hydroxylated monoclinic HfO2(-111) surface (2.3 terminal OH/nm², 2.3 bridging OH/nm²), surface Hf atom (bonded to 6 O, and to O of the adsorbate; 1.6 Å below the adsorbate-free surface's top heavy atom) beside the adsorbed product of the step O-Hf(MeCp)2(OMe)* + H2O → O-Hf(MeCp)2(OH)* + MeOH (earlier: Hf(MeCp)2Me(OMe) binds at O-H and loses Me as CH4), coverage 0.76 per nm² by HSE06 ΔSCF on r2SCAN+rVV10 geometries (remark: its lab check passed, but had no case like this; the product may have lower forms; less sure for a transition metal in a compound) → Hf 4f7/2 relative binding energy (substrate line set to zero) 0.16 eV